| crystal | method | remark | ΔEr (each adsorbed species calculated separately) [eV] |
|---|---|---|---|
| bond scission of adsorbed SiHF3 that gives SiF3* and H* on molybdenum (111) | optB88-vdW//rev-vdW-DF2 | not checked against measurements | -1.74 |
| the reaction CHCCH* → CHC* + CH* on Ru(10-11) | rev-vdW-DF2 | not checked against measurements | -0.75 |